Calculations on rhombohedral Li6SbBi (R-3m, no. 166) ((0001) in-plane biaxial strain of +1%, no out-of-plane cell relaxation) with DFT (PBEsol) (remark: doubtful) yield an average electronic part of the relative permittivity of 11.36 and a directionally averaged long-wavelength refractive index of 3.371.
Calculations on rhombohedral PtNi (R-3m, no. 166) with MACE-MPA-0 (machine-learned potential) yield a volume of 13.6 Å³/atom.
Calculations on Zn2SnSiO6 (R3) with DFT (PBE) yield an elastic stiffness c13 of 42.07 GPa, an elastic stiffness c33 of 176.1 GPa, an elastic stiffness c44 of 10.54 GPa and a ν_VRH of 0.373.
Calculations on antiperovskite Ca3PbO (Pm-3m) with PBE+D3(BJ) yield a G_Hill of 47.79 GPa, an E_Hill of 110.8 GPa, an elastic stiffness c11 of 110.3 GPa, an elastic stiffness c12 of 26.20 GPa, an elastic stiffness c44 of 52.03 GPa and a ν_VRH of 0.160.
Calculations on trigonal PbGeNAs (P3m1, no. 156) with DFT (PBE) yield a volume of 19.8 Å³/atom.
Calculations on ThIr2Si2 (P4/nmm) (+3% biaxial strain in the (001) plane, other dimensions held) with LAK yield a density of states within about 0.2 eV of the Fermi energy of 0.422 states/eV per atom.
With SevenNet-0 (machine-learned potential), we obtain for PbB2SnO6 (R-3) a volume of 12.5 Å³/atom.
With DFT-LDA, we obtain for PbSiGe2 (P-4m2) a volume of 25.2 Å³/atom.
Calculations on rhombohedral NbTi2Zr4N7 (R-3m, no. 166) (-1% (0001) biaxial strain) with DFT (PBE) yield an out-of-plane strain normal to (0001) of 0.882 %.
Calculations on Mo2Co21B6 (Fm-3m) with DFT (PBE) yield a largest local spin magnetic moment μ_spin of 1.620 μB.
Calculations on a two-dimensional crystal of Sb2AsPO8 with DFT (r2SCAN) (remark: doubtful) yield an E_vac − E_VBM of 6.86 eV.
With DFT (r2SCAN), we obtain for monoclinic SnGeSi2O8 (Pm, no. 6) a volume of 9.2 Å³/atom.
With DFT (PBEsol), we obtain for monoclinic AlGaY3N5 (Cm, no. 8) a calculated density of 5.816 g/cm³, a mean nearest-neighbor separation of 2.142 Å, a cell parameter a of 10.62 Å, a cell length b of 3.226 Å, a lattice constant c of 8.043 Å and a conventional unit-cell parameter β of 116.0 deg.
Calculations on orthorhombic scandium tantalate (Cmmm, no. 65) with DFT (PBE) yield a calculated density of 6.601 g/cm³, a mean nearest-neighbor separation of 2.013 Å, a cell parameter a of 6.712 Å, a cell length b of 6.931 Å, a lattice constant c of 3.135 Å and a mean bond length between the Ta site and its 6 nearest neighbours of 2.013 Å.
Calculations on monoclinic WTaC (C2/m, no. 12) (-3.6% (001) biaxial strain) with MACE-MPA-0 (machine-learned potential) yield a volume of 12.7 Å³/atom.
Calculations on trigonal HfSSe (P3m1, no. 156) with hybrid DFT (HSE06) yield a calculated band gap Eg of 1.25 eV.